DFT results

- α-cristobalite SiO2(101) with 4.9 NH2 per nm², etch step (*O)3SiF + HF(g) → (*O)2SiF2 + *OH (HF breaking the Si-O back bond, with a neighbouring group of the surface as the proton's relay), 1.63 nm² surface cell: r2SCAN+rVV10 (remark: the surface is metastable, as it has a lower form) length of the new silicon–fluorine bond in the reaction product 1.58 Å, length of the new nitrogen–hydrogen bond in the reaction product 1.01 Å, length of the new oxygen–hydrogen bond in the reaction product 0.97 Å